Calculations on the (010) BaFeO₅Sr₂ surface [Immm] (11.7 Å film) with HSE06 hybrid DFT yield a total magnetic moment per atom of 0.44 μ_B/atom.
Calculations on Ga₆LaPt₄ [P-6m2] with DFT (PBEsol) yield a mean density of states in a window of roughly ±0.4 eV centred on EF of 0.383 states/eV per atom.
Calculations on a neutral V(Cu) center in Cs₂CuK₂RbSb₂ [R-3m] (32-atom cell) with revPBE0 yield a net spin magnetic moment per cell of 1 μ_B and a highest spin moment of any atom of 0.268 μ_B.
Calculations on a neutral Yᵢ center in NbSi₂TaY₂ [P-4m2] (24-atom cell) with HSE06 hybrid DFT yield a mean density of states in a window of roughly ±0.4 eV centred on EF of 0.466 states/eV per atom.
With TASK, we obtain for Mg₂OS [I-42d] a calculated bandgap of 4.90 eV.
With TASK, we obtain for the (100) Pt₅Rh₄ surface [I4/mmm] (8.2 Å film) a mean density of states in a window of roughly ±0.2 eV centred on EF of 1.712 states/eV per atom.
Calculations on GeVZr [I4/mmm] with r2SCAN meta-GGA yield a mean density of states in a window of roughly ±0.4 eV centred on EF of 0.561 states/eV per atom.
Calculations on Al₅Ni₂Zr [I4/mmm] with r2SCAN+SOC yield a mean density of states in a window of roughly ±0.4 eV centred on EF of 0.301 states/eV per atom.
With r2SCAN meta-GGA, we obtain for a neutral V(Pt) center (next to 2 S and 4 Se) in a sheet of Pt₂SSe₃ (24-atom cell, from the pure elements) an E_form of 3.88 eV.
Calculations on a neutral V(Te) center in Na₂O₆TeTi [R3] (40-atom cell) with HSE06 hybrid DFT yield a calculated E_LUMO − E_HOMO of 1.840 eV, a net spin magnetic moment per cell of 6 μ_B and a highest spin moment of any atom of 0.796 μ_B.
With rMS-RPBEl, we obtain for CuDyOSe [P4/nmm] (remark: not the ground state) a mean density of states in a window of roughly ±0.2 eV centred on EF of 0.811 states/eV per atom, a spin polarisation near the Fermi level of -88.47 % and a highest spin moment of any atom of 4.730 μ_B.
With DFT (PBEsol), we obtain for the (110) Al₄HfIr₅ surface [P4/mmm] (6.3 Å film) a workfunction of 4.85 eV.
With DFT (PBEsol), we obtain for the (010) Sb₄Sc₅Se surface [Immm] (8.6 Å film) (remark: doubtful) a mean density of states in a window of roughly ±0.2 eV centred on EF of 0.323 states/eV per atom.
Calculations on the (100) surface of GaAl4PAs4 [Imm2] (8.0 Å film) with DFT-LDA yield a CBM depth below vacuum of 4.38 eV.
Calculations on a neutral Rb vacancy in RbKCa2Sb2 [P4mm] (24-atom cell, from the pure elements) with DFT-LDA (remark: doubtful: it includes the strain energy of another functional's geometry) yield an E_form of 2.39 eV.
Calculations on a neutral Ge vacancy in ZrWGe [Pnma] (24-atom cell) with r2SCAN+rVV10 yield a mean density of states in a window of roughly ±0.4 eV centred on EF of 0.434 states/eV per atom.
Calculations on an Al(Pt) center in BPt₂Y [P3₂12] (1 in 18) with AM05 (remark: doubtful: it includes the strain energy of another functional's geometry) yield an energy of substitution of 2.17 eV.
Calculations on C₄Nb₃W [R-3m] with PET-OMat-S (machine-learned potential) yield a formation enthalpy of -0.33 eV atom⁻¹.
Calculations on the (010) AlCa₂Si surface [Amm2] (6.6 Å film) with r2SCAN+D3(BJ)-ATM yield a calculated bandgap of 0.00 eV.
With DFT (PBEsol), we obtain for Ir₃Ti₂Zr₃ [P6₃/mcm] an elastic stiffness c33 of 292.0 GPa, an elastic stiffness c44 of 51.20 GPa and a Poisson's ratio (Voigt–Reuss–Hill average) of 0.365.
With PET-OMat-S (machine-learned potential), we obtain for InMgNiRh [F-43m] (remark: without LO-TO splitting) an ω_max(Γ) of 273 cm-1.
Calculations on a neutral C(Si) center (site 3 of 4) in C₆MoSi₄Zr [Pmm2] (48-atom cell) with r2SCAN+SOC yield a mean density of states in a window of roughly ±0.4 eV centred on EF of 0.198 states/eV per atom.
Calculations on the (100) surface of BeCN2 [I-4m2] (11.8 Å film) with r2SCAN meta-GGA yield an ionisation energy of 6.32 eV.
Calculations on the (10-10) CuInLa surface [P-62m] (19.3 Å film) with r2SCAN+SOC yield a calculated bandgap of 0.00 eV.